Calculations on CsF₆KPb (P3m1) (-2% biaxial strain in the (0001) plane) with DFT (PBEsol) yield a volume of 17.9 Å³/atom.

Calculations on Al₂CoCu (Pmc2₁) with r2SCAN meta-GGA yield an E_f of -0.27 eV/atom.

With DFT (PBEsol), we obtain for Bi₂Cs₂Ga₂O (C2/m) a bulk modulus B_0 of 22 GPa.

With r2SCAN meta-GGA, we obtain for AlKSi (P-6m2) an electron effective mass m* of 0.32 m0.

With vdW-DF-cx, we obtain for BC₂Ta₆Zr₃ (C2/m) (remark: doubtful: it includes the strain energy of another functional's geometry) an E_f of -0.37 eV/atom.

Calculations on NScZr (P-6m2) (+0.75% biaxial strain in the (11-20) plane) with DFT (PBEsol) yield a mean density of states in a window of roughly ±0.2 eV centred on E_F of 0.370 states/eV per atom, a ΔE vs. the undeformed cell of 1.466 meV per atom and an average in-plane stress (σ_xx + σ_yy)/2 (tensile > 0) of 2.012 GPa.

Calculations on ordered BeZn₀.₅Cd₀.₅Se₂ (Pc) with OFR2 yield an electron effective mass m* of 0.18 m0.

Calculations on Ag₅Sr (F-43m) with vdW-DF yield a mean density of states in a window of roughly ±0.2 eV centred on E_F of 0.430 states/eV per atom.

Calculations on CrB-type nickel monoboride (+6.75% shear strain between [100] and [010]) with DFT (PBEsol) (remark: without LO-TO splitting) yield a highest-frequency Γ mode without LO–TO splitting of 788 cm^-1.

With AM05, we obtain for Au₄BiIn₂P (I4/mmm) (remark: doubtful) a mean density of states in a window of roughly ±0.2 eV centred on E_F of 0.493 states/eV per atom.

With r2SCAN meta-GGA, we obtain for AlGa₄InSb₆ (P3m1) (-4.5% uniaxial strain along [11-20]) (remark: without LO-TO splitting) a highest-frequency Γ mode without LO–TO splitting of 329 cm^-1.

Calculations on Ba₂Ga₂Sr (P-3m1) with r2SCAN meta-GGA yield a volume of 38.3 Å³/atom.

With PET-OMAD-S (machine-learned potential), we obtain for ordered GaP₀.₅Sb₀.₅ (P-4m2) a direction-averaged lattice contribution to the thermal conductivity at room temperature of 21.77 W m⁻¹ K⁻¹, a phonon thermal conductivity κ_ph in the plane normal to c at room temperature of 23.53 W m⁻¹ K⁻¹, a κ_L,c(300 K) of 18.25 W m⁻¹ K⁻¹ and a Tr(κ_L)/3 at room temperature with zero isotopic mass variance of 22.35 W m⁻¹ K⁻¹.

Calculations on Ga4AlBN6 (R3) (-1% uniaxial strain along [0001]) with DFT (PBEsol) yield a ΔE vs. the undeformed cell of 1.157 meV per atom and a uniaxial normal stress (compression negative) of -3.638 GPa.

With DFT (PBEsol), we obtain for ordered Mg₀.₅Cd₀.₂₅Zn₀.₂₅Se₀.₇₅S₀.₂₅ (Amm2) an electron effective mass m* of 0.15 m0.

With DFT (PBEsol), we obtain for AgF₂Rb (R-3m) a volume of 24.9 Å³/atom.

Calculations on NaLi2AcP2 (P-3m1) (-3% biaxial strain in the (0001) plane) with MACE-MPA-0 (machine-learned potential) yield a ΔE vs. the undeformed cell of 12.90 meV per atom and an average in-plane stress (σ_xx + σ_yy)/2 (tensile > 0) of -3.389 GPa.

With PET-MAD-S 1.6 (machine-learned potential), we obtain for AlCu₄Ti (F-43m) an aggregate compressional wave velocity V_P of 5.695 km/s, a transverse acoustic velocity v_T in polycrystalline form of 2.946 km/s and a Θ_D (elastic) of 417.6 K.

Calculations on GaAlO3 (R-3) with r2SCAN meta-GGA yield a lattice constant a of 4.869 Å, a cell parameter along the c axis of 13.24 Å, a mass per unit volume of 5.304 g/cc and an average nearest-neighbour interatomic distance of 1.878 Å.

Calculations on InPt₂Sc (Cmcm) with r2SCAN meta-GGA yield a mean density of states in a window of roughly ±0.2 eV centred on E_F of 0.453 states/eV per atom.

Calculations on ordered Si₀.₅Ge₀.₂₅Sn₀.₂₅ (Fmm2) (at 1 GPa) with HSE06 hybrid DFT yield a calculated smallest direct gap of 0.737 eV.

Calculations on ordered Cd₀.₂Hg₀.₂Zn₀.₆Te (R3m) with PET-OMAD-S (machine-learned potential) yield an elastic stiffness constant C44 of 15.35 GPa, a Poisson's ratio (Voigt–Reuss–Hill average) of 0.325, an aggregate compressional wave velocity V_P of 3.295 km/s, a transverse acoustic velocity v_T in polycrystalline form of 1.679 km/s and a Θ_D (elastic) of 179.2 K.

With r2SCAN meta-GGA, we obtain for ordered InP₀.₂₅As₀.₂₅Sb₀.₅ (Pmm2) a lattice constant a of 4.448 Å, a cell length b of 4.448 Å, a cell parameter along the c axis of 12.52 Å, a mass per unit volume of 5.422 g/cc, an average nearest-neighbour interatomic distance of 2.698 Å and a minimum distance from In to its nearest neighbors of 2.615 Å.

With r2SCAN meta-GGA, we obtain for C₃GeSi₅Sn₃ (Cm) (+3% biaxial strain in the (001) plane, other dimensions held) a ΔE vs. the undeformed cell of 25.27 meV per atom and an average in-plane stress (σ_xx + σ_yy)/2 (tensile > 0) of 6.889 GPa.